Simulation summary

hexagonal Mo3Co2Ni [#187]
functional: r2SCAN
average DOS within approximately ±0.2 eV of the Fermi level: 0.986 states/eV per atom
spin polarisation near the Fermi level: -11.70 %
largest local spin magnetic moment μ_spin: 1.216 μB